First-principles data

Within r²SCAN-D4//PBE0-D3(BJ), the gas-phase reaction SnH3I → SnH2 + HI (remark: not checked against measurements) is found to have a reaction enthalpy change, ΔH_rxn (298 K) of 190.5 kJ mol⁻¹.
Within ωB97M-V//ωB97X-D3(BJ), MoOCl4 + SiHCl3 → MoO(SiCl3)Cl3 + HCl (silylation, gas phase) (remark: not checked against measurements) is found to have an enthalpy change from reactants to products at 298 K of 26.3 kJ mol⁻¹, a reaction Gibbs energy Δ_rG at 100 °C and 1 bar of 32.8 kJ mol⁻¹, a reaction Gibbs energy Δ_rG at 200 °C and 1 bar of 35.2 kJ mol⁻¹, a reaction Gibbs energy Δ_rG at 300 °C and 1 bar of 37.5 kJ mol⁻¹ and a reaction Gibbs energy Δ_rG at 400 °C and 1 bar of 40.0 kJ mol⁻¹.
Within ωB97M-V//PBE0-D3(BJ), the gas-phase reaction P(OtBu)3 → P(OH)(OtBu)2 + Me2C=CH2 (remark: not checked against measurements) is found to have a reaction enthalpy change, ΔH_rxn (298 K) of 59.4 kJ mol⁻¹, a Gibbs free energy of reaction at 298 K and 1 bar of 1 kJ mol⁻¹, a Gibbs free energy of reaction at 500 K and 1 bar of -41 kJ mol⁻¹ and a Gibbs free energy of reaction at 700 K and 1 bar of -82 kJ mol⁻¹.
the gas-phase reaction Al(CH3CH(CH2)CH3)F2 → Al(CH3CHCH2)F2 + CH3 was studied in optB88-vdW//PBE0-D3(BJ) (remark: not checked against measurements), where its molar enthalpy of reaction at 298 K equals 314.9 kJ mol⁻¹.